Task: estimate the DSH result for a neutral Hg vacancy (site 3 of 3) in Hg3Zn5S8 [Pm] (32-atom cell) (remark: doubtful: the moment doesn't fit the electron count, so bands are partly filled on this k-mesh).
Answer: calculated widest gap near the Fermi level 1.437 eV, calculated gap between filled and empty levels 0.000 eV, net spin moment of the cell 1.25 μB and largest spin moment on one atom 0.272 μB

Task: estimate the HSE06+D3 result for an atomically thin sheet of Sc2CF2 [R-3m] (2-layer slab).
Answer: ionization energy 5.39 eV